Simulation summary

Formula  Symmetry  System  Method  Defect formation enthalpy ΔH_f [eV]
RhPd3  Pm-3m  neutral Rh-on-Pd antisite, 32-atom cell, Rh-rich  MACE-MPA-0 (machine-learned potential)  0.19